With r2SCAN+rVV10//rev-vdW-DF2, we obtain for the elementary step SiH3OC(CH3)(CHC(CH3)(O))* → acac* + SiH3* over the Co/Si-terminated CoSi(100) slab (acac: acetylacetonate) (remark: the same calculation in rev-vdW-DF2 missed its lab check; a lower, chelated state may have been missed; it probably has a faster way to split; the slab's lower magnetic state isn't used) an activation barrier from the adsorbed reactant of 1.17 eV.

Calculations on the dissociation of adsorbed CH3N(CH2)CH3 into adsorbed N(CH3)2 and CH2 on the Al-terminated Al3Ta(110) surface with optB88-vdW//rev-vdW-DF2 (remark: the same calculation in rev-vdW-DF2 missed its lab check) yield an activation barrier from the adsorbed reactant of 1.54 eV.

Calculations on the reaction TiNI2* → TiNI* + I* on N/Ti-terminated TiN(100) with optB88-vdW//rev-vdW-DF2 (remark: the same calculation in rev-vdW-DF2 missed its lab check; the saddle has no imaginary mode on a rigid slab) yield an activation barrier from the adsorbed reactant of 1.29 eV.

With optB88-vdW//rev-vdW-DF2, we obtain for the elementary step CH3CH2CH2CH3* + * → CH3CH2CH2CH2* + H* on Rh(211) (remark: the same calculation in rev-vdW-DF2 missed its lab check) an activation barrier from the adsorbed reactant of 0.63 eV and an energy of the transition state relative to the gas-phase reactant of -0.13 eV.

Calculations on the reaction TaH3(Cp)* → TaH3* + (Cp)* on Si-terminated TaSi2(10-12) with rev-vdW-DF2 (remark: this method missed its lab check; the surface itself rearranges; a much lower path may exist; DFT didn't follow the whole path) yield an activation barrier from the adsorbed reactant of 2.50 eV.

Calculations on the reaction CH2C(C)CCH* → CH2CC* + CHC* on Ru/Si-terminated CsCl-type RuSi(110) with RPBE//rev-vdW-DF2 yield an activation barrier from the adsorbed reactant of 1.29 eV.

With rev-vdW-DF2, we obtain for CH3CCH(ads) → CH3CC(ads) + H(ads) on Si-terminated NbSi2(10-12) (remark: this method missed its lab check) an activation barrier from the adsorbed reactant of 1.11 eV and an energy of the transition state relative to the gas-phase reactant of -1.44 eV.

With RPBE//rev-vdW-DF2, we obtain for the elementary step CHCCHCHCHO* + * → CHCCHCHCO* + H* on Mo(110) an activation barrier from the adsorbed reactant of 0.29 eV and an energy of the transition state relative to the gas-phase reactant of -4.11 eV.